Computed values

amorphous MoO3 with 4.1 OH per nm² (a model of molybdenum's native oxide), carrying the product of O-H* + Ru(EtCp)(dmpd) → O-Ru(EtCp)* + Hdmpd, H2 adsorbed, supercell area of 1.46 nm² | r2SCAN+rVV10 (remark: one patch of a glass that a learned potential made; the precursor's own reaction is doubtful) | change in the cell's dipole moment on adsorption (positive if its positive end points outward): -0.01 e Å | zero-point correction to the adsorption energy: 0.05 eV | harmonic entropy of adsorption (250 °C, 1 bar): -67 J/(mol K)
wurtzite CoO(0001) with 5.7 bridging OH per nm² (a model of cobalt's native oxide), H2O adsorbed on a full inhibitor layer of butanethiol (bound by BuSH + OH* → C4H9S* + H2O; 5.7 per nm²), 1.40 nm² cell | r2SCAN+rVV10 (remark: includes a rearrangement of the surface) | change in the cell's dipole moment on adsorption (positive if its positive end points outward): 0.05 e Å | zero-point correction to the adsorption energy: 0.09 eV | harmonic entropy of adsorption (250 °C, 1 bar): -155 J/(mol K)
clean distorted cubic-phase TaN(100), butanethiol adsorbed, supercell area of 1.54 nm² | r2SCAN+rVV10 (remark: a structure isn't fully relaxed; the ideal slab's distortion is peculiar to this cell) | change in the cell's dipole moment on adsorption (positive if its positive end points outward): 0.45 e Å | change in work function on adsorption: -0.54 eV | zero-point correction to the adsorption energy: 0.02 eV | harmonic entropy of adsorption (250 °C, 1 bar): -185 J/(mol K)
amorphous Si3N4 with 4.3 NH2 and 4.3 NH per nm², carrying the product of Ru(PhEt)(Et-chd) → Ru(PhEt)* + Et-chd, H2 adsorbed, 1.16 nm² cell | r2SCAN+rVV10 (remark: includes a rearrangement of the surface; one patch of a glass that a learned potential made; the precursor's own reaction is doubtful; the reference surface relaxed to a lower form; the slab has a lower form) | change in the cell's dipole moment on adsorption (positive if its positive end points outward): 0.12 e Å | zero-point correction to the adsorption energy: 0.05 eV | harmonic entropy of adsorption (250 °C, 1 bar): -66 J/(mol K)
bare Cu(111), H2O adsorbed on a full inhibitor layer of isopropanol (bound by iPrOH → C3H7O* + ½ H2; 3.4 per nm²), 1.48 nm² cell | r2SCAN+rVV10 | change in the cell's dipole moment on adsorption (positive if its positive end points outward): -0.19 e Å | change in work function on adsorption: 0.23 eV | zero-point correction to the adsorption energy: 0.04 eV | harmonic entropy of adsorption (250 °C, 1 bar): -106 J/(mol K)
bare (001) face of TiSi₂ in the C54 structure (Strukturbericht notation), H2 adsorbed on a full inhibitor layer of butanethiol (bound by BuSH → C4H9S* + H*; 5.1 per nm²), supercell area of 1.57 nm² | r2SCAN+rVV10 (remark: the slab has a lower form) | change in the cell's dipole moment on adsorption (positive if its positive end points outward): 0.00 e Å | change in work function on adsorption: -0.01 eV | zero-point correction to the adsorption energy: 0.02 eV | harmonic entropy of adsorption (250 °C, 1 bar): -53 J/(mol K)
amorphous HfO2 with 6.7 OH per nm², carrying the product of O-H* + Ru(EtCp)(dmpd) → O-Ru(EtCp)* + Hdmpd, H2 adsorbed, 1.19 nm² cell | r2SCAN+rVV10 (remark: one patch of a glass that a learned potential made; the reference surface relaxed to a lower form) | change in the cell's dipole moment on adsorption (positive if its positive end points outward): 0.18 e Å | zero-point correction to the adsorption energy: 0.15 eV | harmonic entropy of adsorption (250 °C, 1 bar): -122 J/(mol K)
methyl-functionalized amorphous SiO₂ (model of SiOCH) with 2.8 Si-CH₃/nm² and 1.4 OH/nm², bis(N,N'-diisopropylacetamidinato)manganese adsorbed, supercell area of 1.45 nm² | r2SCAN+rVV10 (remark: one patch of a glass that a learned potential made; the slab may have a lower form) | change in the cell's dipole moment on adsorption (positive if its positive end points outward): 0.31 e Å | zero-point correction to the adsorption energy: 0.05 eV | harmonic entropy of adsorption (250 °C, 1 bar): -233 J/(mol K)
amorphous Ta₂O₅ film surface with an areal OH density of 4.7/nm², H2 adsorbed on a full inhibitor layer of ethanol (bound by EtOH + OH* → C2H5O* + H2O; 4.7 per nm²), supercell area of 1.27 nm² | r2SCAN+rVV10 (remark: one patch of a glass that a learned potential made; the slab has a lower form) | change in the cell's dipole moment on adsorption (positive if its positive end points outward): -0.02 e Å | zero-point correction to the adsorption energy: 0.05 eV | harmonic entropy of adsorption (250 °C, 1 bar): -72 J/(mol K)
Si(100)-(2×1):Cl with one Cl per dimer atom, bis(ethylbenzene)molybdenum adsorbed, supercell area of 1.18 nm² | r2SCAN+rVV10 (remark: an electron probably moves on adsorption) | change in the cell's dipole moment on adsorption (positive if its positive end points outward): 1.21 e Å | zero-point correction to the adsorption energy: 0.05 eV | harmonic entropy of adsorption (250 °C, 1 bar): -195 J/(mol K)
pristine Ru(0001), (1,3-cyclohexadiene)(methylcyclopentadienyl)iridium adsorbed, supercell area of 1.01 nm² | r2SCAN+rVV10 (remark: crowded by its periodic images; the adsorbed molecule has a nearly broken bond) | change in the cell's dipole moment on adsorption (positive if its positive end points outward): 0.95 e Å | change in work function on adsorption: -1.74 eV | zero-point correction to the adsorption energy: -0.21 eV | harmonic entropy of adsorption (250 °C, 1 bar): -224 J/(mol K)
pristine Ir(111), bis(ethylcyclopentadienyl)ruthenium adsorbed, supercell area of 1.02 nm² | r2SCAN+rVV10 (remark: crowded by its periodic images; the adsorbed molecule has a nearly broken bond) | change in the cell's dipole moment on adsorption (positive if its positive end points outward): 1.05 e Å | change in work function on adsorption: -1.88 eV | zero-point correction to the adsorption energy: -0.09 eV | harmonic entropy of adsorption (250 °C, 1 bar): -220 J/(mol K)